Task: estimate the PBE (216 sites) result for NV⁻ in diamond with back Ge+Ge at (−2, +2, +2)% strain.
Answer: zero-field splitting parameter D 2102 MHz and ¹³C dipolar hyperfine coupling b at C1 24.5 MHz

Task: estimate the PBE (216 sites) result for the NV defect (q = −1) in 3C-SiC with strain components of +2%, +2% and −2%.
Answer: zero-field splitting parameter D 794.3 MHz, C-13 Fermi contact constant A_FC at C1 46.1 MHz and ¹³C dipolar hyperfine coupling b at C1 21.5 MHz